## tetragonal ordered Sc0.6Ga0.4N [I-4m2], (001) biaxial strain, ε = -1.2%
DFT-PBEsol results
hole conductivity effective mass (directional harmonic mean): 0.992 m₀
strain energy per atom: 2.182 meV/atom
average in-plane stress (tensile positive): -2.229 GPa

## triclinic C6H7FO3 [P1], P = 2 GPa
mBEEF results
remark: doubtful
hole conductivity effective mass (directional harmonic mean): 6.155 m₀

## trigonal Cd6STe5 [P3m1]
DFT (LDA) results
remark: doubtful: the gap is so narrow that the bands may be inverted
hole conductivity effective mass (directional harmonic mean): 0.128 m₀

## monoclinic WAlO4 [C2/m], (001) biaxial strain, ε = +2.4%
v2-sregTM results
remark: doubtful
hole conductivity effective mass (directional harmonic mean): 6.594 m₀

## SbAs3Se6 [P21/m], -1.6% uniaxial strain along [100]
rev-vdW-DF2 results
hole conductivity effective mass (directional harmonic mean): 0.476 m₀
strain energy per atom: 0.733 meV/atom
uniaxial tensile stress (negative in compression): -0.559 GPa

## cubic potassium manganese chloride [Pm-3m]
SCAN results
hole conductivity effective mass (directional harmonic mean): 1.307 m₀
largest local spin magnetic moment μ_spin: 4.372 μB
measured: KMnCl3 (β, Pnma): ordered moment 3.78 μB (for Mn, spiral magnetic structure)

## triclinic C8H12N4 [P-1], uniaxially strained by +2.4% along [001], zero transverse strain
rVV10 results
remark: doubtful
hole conductivity effective mass (directional harmonic mean): 7.705 m₀

## orthorhombic YSc3In2N6 [Amm2], (001) biaxial strain, ε = -3.6%
AM05 results
hole conductivity effective mass (directional harmonic mean): 0.517 m₀